Formula & Symmetry & Case & Method & Remark & Common logarithm of the equilibrium Cl-to-host atom ratio in solid solution at 100 °C & Common logarithm of the equilibrium Cl-to-host atom ratio in solid solution at 400 °C & Common logarithm of the equilibrium Cl-to-host atom ratio in solid solution at 800 °C \\
\hline
WSi2 & I4/mmm & interstitial Cl, under 1 bar each of HCl and H2, if no compound forms & PBEsol on rescaled r2SCAN geometries & not checked against measurements & -127.8 & -73.2 & -47.8 \\